Computed values

Task: estimate the N12-SX result for PbSnTe2 in P4/mmm, no. 123 (biaxially strained by -2.25% in the (001) plane, cell otherwise fixed).
Answer: calculated smallest direct gap 0.201 eV

Q: What does DFT-r2SCAN give for ordered Cd0.375Zn0.625S0.5Se0.5 in P3m1, no. 156?
A: The mean electron effective mass is 0.15 m_e.

Q: What does DFT (LDA) give for Sn3CGe2 in P-4m2, no. 115?
A: The density of states within about 0.4 eV of the Fermi level is 0.159 states/eV per atom.

Q: What does DFT-r2SCAN give for ordered In2.5Al0.5N2P in P3m1, no. 156 (+1% uniaxial strain parallel to [11-20])?
A: The lattice constant a is 3.656 Å, the lattice constant c is 18.25 Å, the density is 5.611 g/cm³, the mean distance to the nearest neighbour is 2.166 Å, the shortest distance from N to its first shell of neighbours is 1.853 Å and the longest distance from N to its first shell of neighbours is 2.221 Å.

Task: estimate the DFT-r2SCAN result for Sn9Si2C in P3m1 (-2.4% uniaxial strain along [1-100]).
Answer: density of states within about 0.4 eV of the Fermi level 0.185 states/eV per atom, energy relative to the unstrained cell 4.202 meV/atom and uniaxial stress, positive in tension -1.744 GPa

Task: estimate the DFT-PBEsol result for Cs2SeI6 in Fm-3m, no. 225.
Answer: lowest optical phonon at the zone centre (negative if imaginary) 21.93 cm⁻¹ and birefringence (extraordinary less ordinary index) 0.000

Task: estimate the HSE12s result for MnCuCoAl in F-43m, no. 216.
Answer: calculated band gap 0.00 eV

Task: estimate the DFT (LDA) result for Fe2PtPdNi4 in Pmm2, no. 25 (remark: doubtful: it includes the strain energy of another functional's geometry).
Answer: formation energy -0.04 eV/atom

Task: estimate the HSE06+D3 result for C2Cl4N3P in Cmcm, no. 63 (external pressure of 1 GPa).
Answer: volume 18.8 Å³/atom

Task: estimate the Stillinger-Weber (force field) result for a two-dimensional crystal of tungsten disulfide (+1% in-plane biaxial strain).
Answer: lowest optical phonon at the zone centre (negative if imaginary) 276.4 cm⁻¹

Task: estimate the BEEF-vdW result for Cr3WTi2C6 in C2/m, no. 12 (-3% uniaxial strain parallel to [010]) (remark: doubtful).
Answer: volume 9.4 Å³/atom

Q: What does DFT-r2SCAN give for Hg3Sn3Se4Te2 in C2/m, no. 12 (at the lattice parameters of Pb3Sn3Se4Te2)?
A: The density of states within about 0.4 eV of the Fermi level is 0.288 states/eV per atom.

Q: What does SevenNet-0 (machine-learned potential) give for B2 NiAl in Pm-3m?
A: The formation energy is -0.67 eV/atom.
As measured, it has a formation enthalpy of -120 kJ/mol (B2).

Task: estimate the DFT-r2SCAN result for Li2CaPbCl6 in R3, no. 146 (+1.5% uniaxial strain parallel to [0001]).
Answer: energy relative to the unstrained cell 0.313 meV/atom and uniaxial stress, positive in tension 0.372 GPa

Q: What does DFT-PBEsol give for Hf2ZrPbO8 in P-42m?
A: The onset of strong absorption (10 per μm) is 2.818 eV, the reflectance at 589 nm is 19.77 %, the refractive index at 589 nm is 2.602, the extinction coefficient at 589 nm is 0.000, the refractive index at 193 nm is 2.355 and the extinction coefficient at 193 nm is 0.949.

Q: What does DFT-PBEsol give for Sc2Cu2Ga in P4/mbm, no. 127 (+2.4% uniaxial strain parallel to [110])?
A: The volume is 16.6 Å³/atom.

Q: What does DFT (LDA) give for Ir2Te in P63/mmc, no. 194?
A: The density of states within about 0.2 eV of the Fermi level is 1.011 states/eV per atom.

Task: estimate the DFT-PBEsol result for Fe4C2AsSe in P-6m2, no. 187.
Answer: density of states within about 0.2 eV of the Fermi level 0.860 states/eV per atom, spin polarisation near the Fermi level -29.51 % and largest spin moment on one atom 0.982 μB

Task: estimate the DFT-r2SCAN result for Cu9Zn2Ge in P4/mmm.
Answer: formation energy -0.04 eV/atom

Q: What does rVV10 give for FeSn2C6P6 in P-31m, no. 162?
A: The transverse speed of sound in a polycrystal is 1.810 km/s and the elastic Debye temperature is 216.0 K.

Task: estimate the DFT-PBEsol result for BeCdPb2As4 in I-4, no. 82.
Answer: volume 26.0 Å³/atom

Q: What does PET-MAD-S 1.6 (machine-learned potential) give for Ba2Sr2SiGe in P-4m2?
A: The volume is 39.7 Å³/atom.

Task: estimate the PET-OMat-S (machine-learned potential) result for Ti5VC2 in Pm.
Answer: bulk modulus 134 GPa

Q: What does PET-OMat-S (machine-learned potential) give for tantalum diarsenide in C2/m, no. 12 (+0.75% shear deformation between [010] and [001])?
A: The energy relative to the unstrained cell is 0.298 meV/atom and the shear stress is 0.672 GPa.

Q: What does DFT-HSE06 give for Sc2NO in R-3m, no. 166?
A: The calculated band gap is 0.00 eV.

Q: What does DD-PBE0 give for ordered AlSb0.5P0.5 in I-42d, no. 122 (external pressure of 1 GPa)?
A: The calculated band gap is 1.22 eV.

Task: estimate the DFT (LDA) result for Fe5Pt2 in C2/m, no. 12 (remark: doubtful: it includes the strain energy of another functional's geometry).
Answer: formation energy -0.01 eV/atom

Q: What does PET-OMat-S (machine-learned potential) give for CoNi5Ir in I4mm?
A: The bulk modulus is 212 GPa.

Task: estimate the DFT-r2SCAN result for lead orthosilicate in Pnma, no. 62.
Answer: calculated smallest direct gap 3.741 eV

Q: What does DFT-PBEsol give for Sr2SiCN4 in C2/m, no. 12 (biaxial ε∥ = -0.8%, (001) plane)?
A: The hole mass (harmonic mean over directions) is 1.185 m_e, the energy relative to the unstrained cell is 0.602 meV/atom and the mean in-plane stress, positive in tension is -0.637 GPa.

Task: estimate the DFT-PBEsol result for Sn4N5 in C2/m, no. 12.
Answer: calculated band gap 0.00 eV

Task: estimate the B3PW91 result for Cs2SnF2Br4 in C2/m, no. 12.
Answer: calculated band gap 4.11 eV